Simulation summary

At the r2SCAN meta-GGA level, YCu2BS4 (I-42m, #121) shows a formation energy per atom of -1.0 eV/atom.
According to r2SCAN meta-GGA, MnTe2 (R-3m) has a formation energy per atom of -0.4 eV/atom. When MnTe2 (Pa-3) is measured, the formation enthalpy is -125.6 kJ/mol.
According to r2SCAN meta-GGA, HfTcP (P-62m, #189) has a magnetization M of 0.0 μ_B/atom.
According to PBEsol+DMFT at 600 K with a fixed double counting, paramagnetic, Fe3Ir3Ga2 (R-3m) (double counting: fixed, kelvin: 600) has a DMFT bandgap Eg in the PM phase of 0.0 eV, a largest screened local moment along one axis from paramagnetic DMFT of 2.7 Bohr magnetons and a maximum instantaneous local moment along a single axis (DMFT) of 2.88 Bohr magnetons.
At the r2SCAN meta-GGA level, K4Mn7As6 (P-4m2) shows a formation energy per atom of -0.6 eV/atom.
According to r2SCAN meta-GGA, KCu2F6 (Ima2, #46) has a formation energy per atom of -2.1 eV/atom.
At the DFT (PBE) level, Zr7Ge2As2Te6 (R-3m) shows an average volume per atom of 26 A^3/atom.
According to r2SCAN meta-GGA, Ag3TaS4 (I-43m, #217) has a ρ_calc of 6.63 g/cc, an E_compound − E_competing phases of 128 meV per atom and an energy of cohesion of 4.00 eV/atom.
At the r2SCAN meta-GGA level, NiB (nickel monoboride) (I4/mmm, #139) shows a dissimilarity of the filled nickel d states to those of copper of 0.27 eV.
According to r²SCAN+D4, BiSbF8 (P21/m) has a ρ_calc of 5.52 g/cc and an E_compound − E_competing phases of -32 meV per atom.
At the r²SCAN+U level, MnSO4 (manganese(II) sulfate) (Cmcm, #63) shows a calculated bandgap energy of 4.9 eV.
At the r²SCAN+U fit to orders level, AgFe2OF5 (Imm2, #44) (transition: Néel) shows a MFA antiferromagnetic transition temperature T_N by energy-mapping analysis of 822 K, a Curie-Weiss temperature from energy mapping of -869 K, a width of the magnon spectrum from mapping the energies of magnetic orders onto a spin model of 80 meV and a magnon speed from a fit to the energies of magnetic configurations of 28.2 km/s.
According to HSE06 hybrid DFT, AgAuSe2 (P21/c) has a calculated bandgap energy of 0.1 eV.
At the HSE06 hybrid DFT level, RaBaPbTeO6 (P21/m, #11) shows a calculated direct gap Eg^dir of 4.06 eV, a ρ_calc of 8.01 g/cc and an E_compound − E_competing phases of -1 meV per atom.
At the DFT (PBE) level, MoP (molybdenum phosphide) (P-6m2, #187) shows a ρ_calc of 7.25 g/cc, an E_compound − E_competing phases of -116 meV per atom, an energy of cohesion of 5.58 eV/atom and a DOS at EF of 0.40 per eV per atom. Experiment gives MoP (P-6m2) a density of 7.34 g/cm³ (hexagonal, 298 K).
According to r2SCAN meta-GGA, NaAlSi (P4/nmm) has a calculated bandgap energy of 0.0 eV. Measurements on it find a band gap of 0 eV (a metal, no gap).